Simulation summary

Formula & Symmetry & Case & Theory & Remark & Barrier to splitting gaseous H2 in r2SCAN [eV] & Transition-state energy for splitting H2 in r2SCAN [eV] & Energy of H2's fragments side by side in r2SCAN [eV] \\
\hline
Ag2CdGeSe4 & Pc & (010) surface & r2SCAN meta-GGA & on (010), next to Cd and Se & 1.442 & 1.44 & 1.14 \\